DFT results

[r²SCAN] NaCaVO4 in Cmcm: avg. Bader vol. (Na) = 8.8 Å^3, avg. Bader vol. (Ca) = 11.9 Å^3, avg. Bader vol. (V) = 7.6 Å^3, avg. Bader vol. (O) = 17.1 Å^3
[r²SCAN] Y5Pd2Al in I4/mcm: product of resistivity and electron mean free path along the least favourable axis = 27.0 ×10⁻¹⁶ Ω m², current spin polarization = -4 %
[r²SCAN] SrMgSn(PO4)2 in P-1: minimum P–O interatomic distance = 1.51 Å, minimum Mg–O interatomic distance = 1.92 Å, minimum Sn–O interatomic distance = 2.09 Å, minimum Sr–O interatomic distance = 2.50 Å
[r²SCAN] InNb4O5F in P4/mmm: imaginary part of the interband dielectric function at 3 eV = 10, imaginary part of the interband dielectric function at 5 eV = 8.1